At the G0W0@ωB97X-D3(BJ)//ωB97X-D3(BJ) level, gaseous Zn(allyl)Cl (name: (allyl)chlorozinc) (remark: not checked against measurements) shows a binding energy of occupied level 14 (counted from the highest, with levels of like energy grouped) of 25.0 eV.
According to G0W0@ωB97X-D3(BJ)//ωB97X-D3(BJ), gaseous ZnEt(NMe2) (name: (dimethylamido)(ethyl)zinc) (remark: not checked against measurements) has a binding energy of occupied level 14 (counted from the highest, with levels of like energy grouped) of 16.6 eV, a binding energy of occupied level 15 (counted from the highest, with levels of like energy grouped) of 19.7 eV, a binding energy of occupied level 16 (counted from the highest, with levels of like energy grouped) of 20.1 eV, a binding energy of occupied level 17 (counted from the highest, with levels of like energy grouped) of 22.5 eV, a binding energy of occupied level 18 (counted from the highest, with levels of like energy grouped) of 23.7 eV and a binding energy of occupied level 19 (counted from the highest, with levels of like energy grouped) of 26.9 eV.
At the G0W0@ωB97X-D3(BJ)//ωB97X-D3(BJ) level, gaseous Al(CH2Ph)Cl2 (name: (benzyl)dichloroaluminium) (remark: not checked against measurements) shows a binding energy of occupied level 14 (counted from the highest, with levels of like energy grouped) of 15.1 eV, a binding energy of occupied level 15 (counted from the highest, with levels of like energy grouped) of 15.8 eV, a binding energy of occupied level 16 (counted from the highest, with levels of like energy grouped) of 17.2 eV, a binding energy of occupied level 17 (counted from the highest, with levels of like energy grouped) of 19.2 eV, a binding energy of occupied level 18 (counted from the highest, with levels of like energy grouped) of 19.9 eV and a binding energy of occupied level 19 (counted from the highest, with levels of like energy grouped) of 21.9 eV.
At the G0W0@ωB97X-D3(BJ)//ωB97X-D3(BJ) level, gaseous Se(tBu)2 (name: bis(tert-butyl)selenium) (remark: not checked against measurements) shows a binding energy of occupied level 14 (counted from the highest, with levels of like energy grouped) of 21.3 eV, a binding energy of occupied level 15 (counted from the highest, with levels of like energy grouped) of 22.3 eV, a binding energy of occupied level 16 (counted from the highest, with levels of like energy grouped) of 25.4 eV and a binding energy of occupied level 17 (counted from the highest, with levels of like energy grouped) of 25.9 eV.